Compound & Space group & Functional & Calculated electronic band gap [eV] \\
\hline
CsGdO2 & P63/mmc & HSE06 & 3.9 \\